Simulation summary

Q: What does binary-encounter-Bethe (BEB) theory on Hartree-Fock orbitals with an ωB97M-V threshold give for gaseous Ta(OMe)3 (name: trimethoxotantalum) (remark: not checked against measurements; Hartree-Fock's electronic state may differ from DFT's)?
A: The σ_ion (total, electron impact, 8 eV) is 1.09 Å², the σ_ion (total, electron impact, 10 eV) is 1.98 Å², the σ_ion (total, electron impact, 12 eV) is 2.66 Å², the σ_ion (total, electron impact, 15 eV) is 4.32 Å², the σ_ion (total, electron impact, 20 eV) is 7.53 Å² and the σ_ion (total, electron impact, 30 eV) is 12.8 Å².

Task: estimate the binary-encounter-Bethe (BEB) theory on Hartree-Fock orbitals with an ωB97M-V threshold result for gaseous SiH2(NSi2H6) (name: (disilylamido)dihydridosilicon) (remark: not checked against measurements).
Answer: σ_ion (total, electron impact, 8 eV) 0.0514 Å², σ_ion (total, electron impact, 10 eV) 0.389 Å², σ_ion (total, electron impact, 12 eV) 0.744 Å², σ_ion (total, electron impact, 15 eV) 2.14 Å², σ_ion (total, electron impact, 20 eV) 5.51 Å² and σ_ion (total, electron impact, 30 eV) 10.2 Å²

Task: estimate the binary-encounter-Bethe (BEB) theory on Hartree-Fock orbitals with an ωB97M-V threshold result for gaseous In(vinyl) (name: vinylindium) (remark: not checked against measurements).
Answer: σ_ion (total, electron impact, 8 eV) 0.0792 Å², σ_ion (total, electron impact, 10 eV) 0.714 Å², σ_ion (total, electron impact, 12 eV) 1.58 Å², σ_ion (total, electron impact, 15 eV) 2.95 Å², σ_ion (total, electron impact, 20 eV) 4.93 Å² and σ_ion (total, electron impact, 30 eV) 7.42 Å²

Q: What does binary-encounter-Bethe (BEB) theory on Hartree-Fock orbitals with an ωB97M-V threshold give for gaseous Zn(NEt2) (name: (diethylamido)zinc) (remark: not checked against measurements)?
A: The σ_ion (total, electron impact, 8 eV) is 0.124 Å², the σ_ion (total, electron impact, 10 eV) is 0.748 Å², the σ_ion (total, electron impact, 12 eV) is 1.40 Å², the σ_ion (total, electron impact, 15 eV) is 2.85 Å², the σ_ion (total, electron impact, 20 eV) is 6.10 Å² and the σ_ion (total, electron impact, 30 eV) is 10.9 Å².

Task: estimate the binary-encounter-Bethe (BEB) theory on Hartree-Fock orbitals with an ωB97M-V threshold result for gaseous Mo(C2H4)(CO)2 (name: dicarbonyl(ethylene)molybdenum) (remark: not checked against measurements; Hartree-Fock's electronic state may differ from DFT's).
Answer: σ_ion (total, electron impact, 8 eV) 0.138 Å², σ_ion (total, electron impact, 10 eV) 1.07 Å², σ_ion (total, electron impact, 12 eV) 2.18 Å², σ_ion (total, electron impact, 15 eV) 3.81 Å², σ_ion (total, electron impact, 20 eV) 6.94 Å² and σ_ion (total, electron impact, 30 eV) 11.9 Å²

Task: estimate the binary-encounter-Bethe (BEB) theory on Hartree-Fock orbitals with an ωB97M-V threshold result for gaseous CI3 (name: triiodomethyl radical) (remark: not checked against measurements).
Answer: σ_ion (total, electron impact, 8 eV) 0.0718 Å², σ_ion (total, electron impact, 10 eV) 0.430 Å², σ_ion (total, electron impact, 12 eV) 2.05 Å², σ_ion (total, electron impact, 15 eV) 5.13 Å², σ_ion (total, electron impact, 20 eV) 9.46 Å² and σ_ion (total, electron impact, 30 eV) 14.2 Å²

Q: What does binary-encounter-Bethe (BEB) theory on Hartree-Fock orbitals with an ωB97M-V threshold give for gaseous In(iPr-fmd)2 (name: bis(N,N'-diisopropylformamidinato)indium) (remark: not checked against measurements)?
A: The σ_ion (total, electron impact, 8 eV) is 0.378 Å², the σ_ion (total, electron impact, 10 eV) is 1.23 Å², the σ_ion (total, electron impact, 12 eV) is 2.38 Å², the σ_ion (total, electron impact, 15 eV) is 6.03 Å², the σ_ion (total, electron impact, 20 eV) is 15.8 Å² and the σ_ion (total, electron impact, 30 eV) is 30.7 Å².

Task: estimate the binary-encounter-Bethe (BEB) theory on Hartree-Fock orbitals with an ωB97M-V threshold result for gaseous SnMe(OMe)2 (name: dimethoxo(methyl)tin) (remark: not checked against measurements).
Answer: σ_ion (total, electron impact, 8 eV) 0.00262 Å², σ_ion (total, electron impact, 10 eV) 0.262 Å², σ_ion (total, electron impact, 12 eV) 0.619 Å², σ_ion (total, electron impact, 15 eV) 1.88 Å², σ_ion (total, electron impact, 20 eV) 4.97 Å² and σ_ion (total, electron impact, 30 eV) 9.82 Å²

Q: What does binary-encounter-Bethe (BEB) theory on Hartree-Fock orbitals with an ωB97M-V threshold give for gaseous ScI2 (name: scandium diiodide) (remark: not checked against measurements; its ionization threshold is unsure; Hartree-Fock's electronic state may differ from DFT's; may be too high, from the shift of the highest orbital)?
A: The σ_ion (total, electron impact, 8 eV) is 0.370 Å², the σ_ion (total, electron impact, 10 eV) is 2.20 Å², the σ_ion (total, electron impact, 12 eV) is 4.83 Å², the σ_ion (total, electron impact, 15 eV) is 8.52 Å², the σ_ion (total, electron impact, 20 eV) is 12.6 Å² and the σ_ion (total, electron impact, 30 eV) is 16.3 Å².

Task: estimate the binary-encounter-Bethe (BEB) theory on Hartree-Fock orbitals with an ωB97M-V threshold result for gaseous ZrI (name: zirconium monoiodide) (remark: not checked against measurements; Hartree-Fock's electronic state may differ from DFT's; a ground state's spin is unsure).
Answer: σ_ion (total, electron impact, 8 eV) 0.508 Å², σ_ion (total, electron impact, 10 eV) 1.51 Å², σ_ion (total, electron impact, 12 eV) 3.32 Å², σ_ion (total, electron impact, 15 eV) 5.80 Å², σ_ion (total, electron impact, 20 eV) 8.51 Å² and σ_ion (total, electron impact, 30 eV) 11.0 Å²

Q: What does binary-encounter-Bethe (BEB) theory on Hartree-Fock orbitals with an ωB97M-V threshold give for gaseous RuCpEt(CO) (name: carbonyl(cyclopentadienyl)(ethyl)ruthenium) (remark: not checked against measurements; Hartree-Fock's electronic state may differ from DFT's)?
A: The σ_ion (total, electron impact, 8 eV) is 0.107 Å², the σ_ion (total, electron impact, 10 eV) is 0.689 Å², the σ_ion (total, electron impact, 12 eV) is 1.91 Å², the σ_ion (total, electron impact, 15 eV) is 3.99 Å², the σ_ion (total, electron impact, 20 eV) is 8.63 Å² and the σ_ion (total, electron impact, 30 eV) is 16.0 Å².

Task: estimate the binary-encounter-Bethe (BEB) theory on Hartree-Fock orbitals with an ωB97M-V threshold result for gaseous Cu(nacnac)(PH3) (name: (N,N'-dimethyl-2,4-pentanediiminato)(phosphine)copper) (remark: not checked against measurements; Hartree-Fock's electronic state may differ from DFT's).
Answer: σ_ion (total, electron impact, 8 eV) 0.555 Å², σ_ion (total, electron impact, 10 eV) 1.27 Å², σ_ion (total, electron impact, 12 eV) 2.22 Å², σ_ion (total, electron impact, 15 eV) 4.14 Å², σ_ion (total, electron impact, 20 eV) 9.52 Å² and σ_ion (total, electron impact, 30 eV) 17.9 Å²

Q: What does binary-encounter-Bethe (BEB) theory on Hartree-Fock orbitals with an ωB97M-V threshold give for gaseous MoCl3(NMe2) (name: trichloro(dimethylamido)molybdenum) (remark: not checked against measurements; Hartree-Fock's electronic state may differ from DFT's)?
A: The σ_ion (total, electron impact, 8 eV) is 0.00376 Å², the σ_ion (total, electron impact, 10 eV) is 0.192 Å², the σ_ion (total, electron impact, 12 eV) is 0.475 Å², the σ_ion (total, electron impact, 15 eV) is 2.29 Å², the σ_ion (total, electron impact, 20 eV) is 6.89 Å² and the σ_ion (total, electron impact, 30 eV) is 13.5 Å².

Q: What does binary-encounter-Bethe (BEB) theory on Hartree-Fock orbitals with an ωB97M-V threshold give for gaseous IrCp(NMe3) (name: (cyclopentadienyl)(trimethylamine)iridium) (remark: not checked against measurements; Hartree-Fock's electronic state may differ from DFT's)?
A: The σ_ion (total, electron impact, 8 eV) is 1.18 Å², the σ_ion (total, electron impact, 10 eV) is 2.68 Å², the σ_ion (total, electron impact, 12 eV) is 4.51 Å², the σ_ion (total, electron impact, 15 eV) is 7.32 Å², the σ_ion (total, electron impact, 20 eV) is 13.1 Å² and the σ_ion (total, electron impact, 30 eV) is 21.7 Å².

Task: estimate the binary-encounter-Bethe (BEB) theory on Hartree-Fock orbitals with an ωB97M-V threshold result for gaseous RhCp(CO)(PH3) (name: carbonyl(cyclopentadienyl)(phosphine)rhodium) (remark: not checked against measurements; Hartree-Fock's electronic state may differ from DFT's).
Answer: σ_ion (total, electron impact, 8 eV) 0.263 Å², σ_ion (total, electron impact, 10 eV) 0.924 Å², σ_ion (total, electron impact, 12 eV) 2.05 Å², σ_ion (total, electron impact, 15 eV) 4.10 Å², σ_ion (total, electron impact, 20 eV) 8.71 Å² and σ_ion (total, electron impact, 30 eV) 15.8 Å²

Task: estimate the binary-encounter-Bethe (BEB) theory on Hartree-Fock orbitals with an ωB97M-V threshold result for gaseous GaMe(NiPr2) (name: (diisopropylamido)(methyl)gallium) (remark: not checked against measurements).
Answer: σ_ion (total, electron impact, 8 eV) 0.182 Å², σ_ion (total, electron impact, 10 eV) 0.663 Å², σ_ion (total, electron impact, 12 eV) 1.34 Å², σ_ion (total, electron impact, 15 eV) 3.15 Å², σ_ion (total, electron impact, 20 eV) 8.38 Å² and σ_ion (total, electron impact, 30 eV) 16.1 Å²

Q: What does binary-encounter-Bethe (BEB) theory on Hartree-Fock orbitals with an ωB97M-V threshold give for gaseous BMeBr (name: bromo(methyl)boron) (remark: not checked against measurements)?
A: The σ_ion (total, electron impact, 8 eV) is 0.0241 Å², the σ_ion (total, electron impact, 10 eV) is 0.308 Å², the σ_ion (total, electron impact, 12 eV) is 0.616 Å², the σ_ion (total, electron impact, 15 eV) is 1.69 Å², the σ_ion (total, electron impact, 20 eV) is 3.83 Å² and the σ_ion (total, electron impact, 30 eV) is 6.62 Å².

Q: What does binary-encounter-Bethe (BEB) theory on Hartree-Fock orbitals with an ωB97M-V threshold give for gaseous Ru(Me-amd)2(CO)2 (name: dicarbonylbis(N,N'-dimethylacetamidinato)ruthenium) (remark: not checked against measurements; Hartree-Fock's electronic state may differ from DFT's)?
A: The σ_ion (total, electron impact, 8 eV) is 0.427 Å², the σ_ion (total, electron impact, 10 eV) is 1.34 Å², the σ_ion (total, electron impact, 12 eV) is 2.69 Å², the σ_ion (total, electron impact, 15 eV) is 5.50 Å², the σ_ion (total, electron impact, 20 eV) is 12.7 Å² and the σ_ion (total, electron impact, 30 eV) is 24.7 Å².

Q: What does binary-encounter-Bethe (BEB) theory on Hartree-Fock orbitals with an ωB97M-V threshold give for gaseous TaCl (name: tantalum monochloride) (remark: not checked against measurements; its ionization threshold is unsure; Hartree-Fock's electronic state may differ from DFT's; a ground state's spin is unsure)?
A: The σ_ion (total, electron impact, 8 eV) is 0.0690 Å², the σ_ion (total, electron impact, 10 eV) is 0.644 Å², the σ_ion (total, electron impact, 12 eV) is 1.48 Å², the σ_ion (total, electron impact, 15 eV) is 2.81 Å², the σ_ion (total, electron impact, 20 eV) is 4.95 Å² and the σ_ion (total, electron impact, 30 eV) is 7.22 Å².

Q: What does binary-encounter-Bethe (BEB) theory on Hartree-Fock orbitals with an ωB97M-V threshold give for gaseous PhNHMe (name: N-methylaniline) (remark: not checked against measurements)?
A: The σ_ion (total, electron impact, 8 eV) is 0.0993 Å², the σ_ion (total, electron impact, 10 eV) is 0.768 Å², the σ_ion (total, electron impact, 12 eV) is 1.62 Å², the σ_ion (total, electron impact, 15 eV) is 3.18 Å², the σ_ion (total, electron impact, 20 eV) is 6.60 Å² and the σ_ion (total, electron impact, 30 eV) is 12.0 Å².

Task: estimate the binary-encounter-Bethe (BEB) theory on Hartree-Fock orbitals with an ωB97M-V threshold result for gaseous ZrCp(NH2) (name: amido(cyclopentadienyl)zirconium) (remark: not checked against measurements; Hartree-Fock's electronic state may differ from DFT's).
Answer: σ_ion (total, electron impact, 8 eV) 0.884 Å², σ_ion (total, electron impact, 10 eV) 1.96 Å², σ_ion (total, electron impact, 12 eV) 3.52 Å², σ_ion (total, electron impact, 15 eV) 5.62 Å², σ_ion (total, electron impact, 20 eV) 9.41 Å² and σ_ion (total, electron impact, 30 eV) 14.5 Å²

Q: What does binary-encounter-Bethe (BEB) theory on Hartree-Fock orbitals with an ωB97M-V threshold give for gaseous Fe(C6H6) (name: (benzene)iron) (remark: not checked against measurements; Hartree-Fock's electronic state may differ from DFT's; spin-contaminated)?
A: The σ_ion (total, electron impact, 8 eV) is 0.712 Å², the σ_ion (total, electron impact, 10 eV) is 1.66 Å², the σ_ion (total, electron impact, 12 eV) is 2.59 Å², the σ_ion (total, electron impact, 15 eV) is 4.32 Å², the σ_ion (total, electron impact, 20 eV) is 7.55 Å² and the σ_ion (total, electron impact, 30 eV) is 12.3 Å².

Task: estimate the binary-encounter-Bethe (BEB) theory on Hartree-Fock orbitals with an ωB97M-V threshold result for gaseous W(CO)2(NO) (name: dicarbonyl(nitrosyl)tungsten) (remark: not checked against measurements; Hartree-Fock's electronic state may differ from DFT's).
Answer: σ_ion (total, electron impact, 8 eV) 0.100 Å², σ_ion (total, electron impact, 10 eV) 0.556 Å², σ_ion (total, electron impact, 12 eV) 1.39 Å², σ_ion (total, electron impact, 15 eV) 2.58 Å², σ_ion (total, electron impact, 20 eV) 4.71 Å² and σ_ion (total, electron impact, 30 eV) 8.60 Å²

Task: estimate the binary-encounter-Bethe (BEB) theory on Hartree-Fock orbitals with an ωB97M-V threshold result for gaseous Nb(NtBu)(OH)2 (name: (tert-butylimido)dihydroxoniobium) (remark: not checked against measurements; Hartree-Fock's electronic state may differ from DFT's).
Answer: σ_ion (total, electron impact, 8 eV) 0.113 Å², σ_ion (total, electron impact, 10 eV) 0.420 Å², σ_ion (total, electron impact, 12 eV) 1.04 Å², σ_ion (total, electron impact, 15 eV) 2.64 Å², σ_ion (total, electron impact, 20 eV) 6.90 Å² and σ_ion (total, electron impact, 30 eV) 13.3 Å²

Q: What does binary-encounter-Bethe (BEB) theory on Hartree-Fock orbitals with an ωB97M-V threshold give for gaseous ZnMe(OPh) (name: methyl(phenoxo)zinc) (remark: not checked against measurements)?
A: The σ_ion (total, electron impact, 8 eV) is 0.0326 Å², the σ_ion (total, electron impact, 10 eV) is 0.664 Å², the σ_ion (total, electron impact, 12 eV) is 1.52 Å², the σ_ion (total, electron impact, 15 eV) is 3.26 Å², the σ_ion (total, electron impact, 20 eV) is 7.09 Å² and the σ_ion (total, electron impact, 30 eV) is 12.8 Å².

Q: What does binary-encounter-Bethe (BEB) theory on Hartree-Fock orbitals with an ωB97M-V threshold give for gaseous SiMe2(NiPr2) (name: (diisopropylamido)dimethylsilicon) (remark: not checked against measurements)?
A: The σ_ion (total, electron impact, 8 eV) is 0.459 Å², the σ_ion (total, electron impact, 10 eV) is 0.924 Å², the σ_ion (total, electron impact, 12 eV) is 1.52 Å², the σ_ion (total, electron impact, 15 eV) is 3.49 Å², the σ_ion (total, electron impact, 20 eV) is 9.45 Å² and the σ_ion (total, electron impact, 30 eV) is 18.3 Å².

Task: estimate the binary-encounter-Bethe (BEB) theory on Hartree-Fock orbitals with an ωB97M-V threshold result for gaseous Mo(dmae)2 (name: bis(2-dimethylaminoethoxo)molybdenum) (remark: not checked against measurements; Hartree-Fock's electronic state may differ from DFT's; a ground state's spin is unsure).
Answer: σ_ion (total, electron impact, 8 eV) 0.424 Å², σ_ion (total, electron impact, 10 eV) 1.01 Å², σ_ion (total, electron impact, 12 eV) 2.28 Å², σ_ion (total, electron impact, 15 eV) 4.97 Å², σ_ion (total, electron impact, 20 eV) 11.6 Å² and σ_ion (total, electron impact, 30 eV) 22.0 Å²

Q: What does binary-encounter-Bethe (BEB) theory on Hartree-Fock orbitals with an ωB97M-V threshold give for gaseous Mo(C6H6)(CO) (name: (benzene)(carbonyl)molybdenum) (remark: not checked against measurements; Hartree-Fock's electronic state may differ from DFT's)?
A: The σ_ion (total, electron impact, 8 eV) is 0.719 Å², the σ_ion (total, electron impact, 10 eV) is 2.19 Å², the σ_ion (total, electron impact, 12 eV) is 3.72 Å², the σ_ion (total, electron impact, 15 eV) is 6.10 Å², the σ_ion (total, electron impact, 20 eV) is 10.3 Å² and the σ_ion (total, electron impact, 30 eV) is 16.5 Å².

Task: estimate the binary-encounter-Bethe (BEB) theory on Hartree-Fock orbitals with an ωB97M-V threshold result for gaseous Zr(NEtMe) (name: (ethylmethylamido)zirconium) (remark: not checked against measurements; Hartree-Fock's electronic state may differ from DFT's; a ground state's spin is unsure).
Answer: σ_ion (total, electron impact, 8 eV) 1.46 Å², σ_ion (total, electron impact, 10 eV) 2.85 Å², σ_ion (total, electron impact, 12 eV) 4.19 Å², σ_ion (total, electron impact, 15 eV) 5.96 Å², σ_ion (total, electron impact, 20 eV) 9.10 Å² and σ_ion (total, electron impact, 30 eV) 13.2 Å²

Task: estimate the binary-encounter-Bethe (BEB) theory on Hartree-Fock orbitals with an ωB97M-V threshold result for gaseous Ni(allyl) (name: (allyl)nickel) (remark: not checked against measurements; its ionization threshold is unsure; Hartree-Fock's electronic state may differ from DFT's).
Answer: σ_ion (total, electron impact, 8 eV) 0.293 Å², σ_ion (total, electron impact, 10 eV) 1.04 Å², σ_ion (total, electron impact, 12 eV) 1.78 Å², σ_ion (total, electron impact, 15 eV) 2.81 Å², σ_ion (total, electron impact, 20 eV) 4.73 Å² and σ_ion (total, electron impact, 30 eV) 7.50 Å²

Q: What does binary-encounter-Bethe (BEB) theory on Hartree-Fock orbitals with an ωB97M-V threshold give for gaseous ZrCl2(OH) (name: dichloro(hydroxo)zirconium) (remark: not checked against measurements; Hartree-Fock's electronic state may differ from DFT's)?
A: The σ_ion (total, electron impact, 8 eV) is 0.0498 Å², the σ_ion (total, electron impact, 10 eV) is 0.314 Å², the σ_ion (total, electron impact, 12 eV) is 0.549 Å², the σ_ion (total, electron impact, 15 eV) is 1.88 Å², the σ_ion (total, electron impact, 20 eV) is 4.82 Å² and the σ_ion (total, electron impact, 30 eV) is 8.52 Å².

Q: What does binary-encounter-Bethe (BEB) theory on Hartree-Fock orbitals with an ωB97M-V threshold give for gaseous Ir(iPr-amd)(CO)2 (name: dicarbonyl(N,N'-diisopropylacetamidinato)iridium) (remark: not checked against measurements; Hartree-Fock's electronic state may differ from DFT's)?
A: The σ_ion (total, electron impact, 8 eV) is 0.112 Å², the σ_ion (total, electron impact, 10 eV) is 0.625 Å², the σ_ion (total, electron impact, 12 eV) is 1.60 Å², the σ_ion (total, electron impact, 15 eV) is 4.11 Å², the σ_ion (total, electron impact, 20 eV) is 10.7 Å² and the σ_ion (total, electron impact, 30 eV) is 21.6 Å².